Simulation summary

v2-sregTM gives YGe3 (Cmcm) (-2% uniaxial strain along [010]) a density of states within about 0.2 eV of the Fermi level of 0.322 states/eV per atom. r2SCAN+SOC gives Ti2AlSiGe (Imm2) (lattice parameters set to Hf2AlSiGe values) a density of states within about 0.2 eV of the Fermi level of 0.646 states/eV per atom. DFT-PBEsol gives Rb2HgGeSe4 (I-42m) a static dielectric constant of 10.4. DFT-r2SCAN predicts that ZrVWSi6 (Fmm2) has a volume of 14.2 Å³/atom. DFT-r2SCAN predicts that Tl3TaTe4 (I-43m) has a hole mass (harmonic mean over directions) of 0.596 m_e. DFT-PBEsol predicts that Lu4Se5S (P-1) has a hole mass (harmonic mean over directions) of 0.329 m_e, a shear modulus (Hill average) of 34.33 GPa, a Young's modulus (Hill average) of 84.32 GPa, a Poisson's ratio (Hill average) of 0.228 and a longitudinal speed of sound in a polycrystal of 3.628 km/s. In the lab, BeSe (adamantine, F-43m) shows a band gap of 4.3 eV (300 K). PBEsol+D3 gives wurtzite beryllium selenide (P63mc) a theoretical band gap of 4.01 eV. B3LYP gives KNaMg2Ge4O10F2 (C2/m) (lattice parameters set to KNaMg2Si4O10F2 values) a theoretical smallest direct gap of 5.813 eV. HSE12s predicts that VCrNbC3 (C2) (remark: doubtful) has a volume of 9.7 Å³/atom. PET-OMat-S+D3(BJ) (machine-learned potential) gives MgZn3O4 (I-42m) a volume of 12.1 Å³/atom. DFT-PBEsol gives Sc2HfZnN (P4/mmm) (on the lattice of Sc2TiZnN) a resistivity times mean free path, ρλ (along c) of 15.77 10⁻¹⁶ Ω m². vdW-DF3-opt2 gives Ti4CN3 (R-3m) a density of states within about 0.2 eV of the Fermi level of 0.370 states/eV per atom.